At the DFT-r2SCAN level, face-centered cubic K shows a bulk resistivity at room temperature of 3.3 micro-ohm cm. As measured, K (Im-3m) has a resistivity of 6.3 μΩ cm (273 K, ideal part, residual resistivity excluded).